Calculated properties

| Compound | Symmetry | System | Theory | Remark | Calculated band gap [eV] | measured |
|---|---|---|---|---|---|---|
| Ti7Co | Pm-3 | - | N12-SX | - | 0.00 | - |
| ordered Ga$_{0.25}$Al$_{0.75}$Sb | P$\bar{4}$3m | - | DFT (LDA) | - | 0.47 | - |
| Mo2As2P | Imm2 | Imm2 order with 10% unlike pairs | hybrid DFT (HSE06) | - | 0.00 | - |
| niobium molybdenum chromium carbide NbMoCr$_3$C$_2$ | Cm | +2% uniaxial deformation along [001] | DFT (r2SCAN) | - | 0.00 | - |
| V$_3$Co$_4$Ge$_2$Si$_2$ | Immm | - | HISS | - | 0.00 | - |
| Sr$_2$AgAuBi$_2$ intermetallic | P$\bar{4}$m2 | +2% strain along the [100] axis, no transverse cell relaxation | DFT (LDA) | - | 0.00 | - |
| radium zinc phosphide RaZn$_2$P$_2$ | P$\bar{3}$m1 | - | hybrid DFT (HSE06) | - | 1.23 | - |
| orthorhombic perovskite barium titanate | - | - | DFT (PBEsol) | - | 2.08 | BaTiO3 (tetragonal perovskite): band gap = 3.2 eV (approximate value) |
| Ga$_7$P$_2$AsSb$_4$ | R3m | - | DFT (PBEsol) | - | 0.00 | - |
| RePtSe2Te2 | P-3m1 | - | hybrid DFT (HSE06) | - | 0.00 | - |
| Nb$_5$Ni$_2$ intermetallic | I4/mmm | at a pressure of 4 GPa | r2SCAN+rVV10 | - | 0.00 | - |
| Cl | Cmce | +1.5% uniaxial strain along [100] | DSH | doubtful: the step to a band edge, which was taken from another method's bands, may not hold here | 6.57 | - |
| MgHg3S2Se2 | Fmm2 | on the lattice of MgCd3S2Se2 | revPBE0 | - | 1.73 | - |
| vanadium cobalt nickel silicide V$_4$CoNi$_3$Si$_4$ | Pmm2 | at a pressure of 6 GPa | HISS | - | 0.00 | - |
| Pb$_3$CdSeTe$_3$ | Cm | at a pressure of 2 GPa | LAK | - | 0.74 | - |
| Bi$_2$SnGeSb$_2$Te$_8$ | Pm | - | vdW-DF2 | - | 0.45 | - |